According to r2SCAN, a neutral O monovacancy in A-type Dy$_2$O$_3$ (site 1a at 0 0 0, O-rich) has a formation energy of 6.74 eV.
At the r2SCAN with HSE06 band edges level, a Sb-on-Mg antisite in schafarzikite-type MgSb$_2$O$_4$ shows a (3+/+) transition level above the valence band of 1.79 eV, a (3+/+) transition level below the conduction band of 1.63 eV, a (+/-) transition level above the valence band of 2.85 eV and a (+/-) transition level below the conduction band of 0.57 eV.
At the r2SCAN+rVV10 level, NaEu(C$_2$O$_4$)(SO$_3$)·3H$_2$O(001) surface (space group P-1, no. 2) (terminated by C over OH) shows an electron work function of 3.43 eV.
At the r2SCAN+rVV10 level, Ge$_3$SeS$_2$(10-2) surface (space group P2$_1$/m, no. 11) (terminated by Ge over GeS, from the bulk band edges) shows an electron affinity (EA) of 3.94 eV.
According to r2SCAN+rVV10, a neutral Bi monovacancy in Ba$_2$BiFeSe$_5$ (space group Pnma, no. 62) (Bi-rich) has a defect formation energy without geometry optimisation of 3.64 eV and a net moment change of 1 Bohr magnetons.
According to HSE06, Ga on Zr's site next to Sc on Zr's site in monoclinic ZrO2 (space group P21/c) (remark: the host may rearrange around Ga_Zr–Sc_Zr(0)) has an association energy (positive = bound) for Ga$_{\mathrm{Zr}}^{×}$ + Sc$_{\mathrm{Zr}}^{×}$ → (Ga$_{\mathrm{Zr}}$-Sc$_{\mathrm{Zr}}$)$^{×}$ of 1.60 eV.
At the DD-RSH-CAM level, a Cu interstitial in PdSO$_4$ (space group C2/c, no. 15) shows a (2+/+) double donor level above the valence band of 2.05 eV, a (2+/+) double donor level below the conduction band of 3.60 eV, a (+/0) donor level above the valence band of 3.13 eV and a (+/0) donor level below the conduction band of 2.52 eV.
According to r2SCAN, a defect pair of a Ca-for-Al substitution and a S-for-N substitution in w-AlN has an E$_{rel}$ (lowest found at r = 3.08 Å, q = 0, zero at the nearest pair) of -0.56 eV, an E$_{rel}$ (lowest found at r = 3.64 Å, q = 0, zero at the nearest pair) of -0.18 eV and an E$_{rel}$ (lowest found at r = 4.37 Å, q = 0, zero at the nearest pair) of 0.07 eV.
At the r2SCAN level, a random alloy of Co0.25Mn0.75Si (space group P213) shows a mixing enthalpy of 23.9 meV/atom, an alloy interaction parameter of 0.255 eV per shared site, a net spin magnetization of 0.77 μB/atom, a density of 6.08 g cm⁻³ and a volume in excess of the Vegard's law prediction of -0.2 %.
At the r2SCAN+rVV10 with HSE06 band edges level, a Bi monovacancy in BiScTe$_3$ (space group R3m, no. 160) shows a (0/-) acceptor level above the valence band of 0.01 eV, a (0/-) acceptor level below the conduction band of 1.28 eV, a (-/2-) double acceptor level above the valence band of 0.03 eV, a (-/2-) double acceptor level below the conduction band of 1.26 eV, a (2-/3-) triple acceptor level above the valence band of 0.07 eV and a (2-/3-) triple acceptor level below the conduction band of 1.22 eV.
At the r2SCAN level, a defect pair of an In-for-Ga substitution and a Zn-for-Ga substitution in cubic GaAs shows an association energy (positive = bound) for In$_{\mathrm{Ga}}^{×}$ + Zn$_{\mathrm{Ga}}$′ → (In$_{\mathrm{Ga}}$-Zn$_{\mathrm{Ga}}$)′ of 0.00 eV.
At the r2SCAN level, Co$_2$Pt(100) surface (space group C2/m, no. 12) (terminated by CoPt over 2 Co) shows a sphere-integrated magnetic moment of the topmost cobalt atoms of 2.19 Bohr magnetons and a sphere-integrated magnetic moment of the topmost platinum atoms of 0.41 Bohr magnetons.
According to r2SCAN, monoclinic perovskite BiScO$_3$(20-1) surface (terminated by half a layer of Sc over Bi) has a γ$_{surf}$ of 1.04 J m-2.
According to r2SCAN, a neutral Ru vacancy in SrRu2O6 (space group P-31m) (Ru-rich) has a defect formation energy without geometry optimisation of 10.69 eV.
At the r2SCAN+rVV10 level, the (20-1) surface of Sb2S3 (space group C2/m) (ending in SbS over SbS and S, from the bulk band edges) shows an electron affinity (EA) of 3.73 eV.
At the r2SCAN+U level, a random mixed crystal of Cu$_{0.375}$Ni$_{0.625}$O (space group Fm-3m, no. 225) shows a mean nearest-neighbour Ni–O distance of 2.10 Å and a mean nearest-neighbour Cu–O distance of 2.12 Å.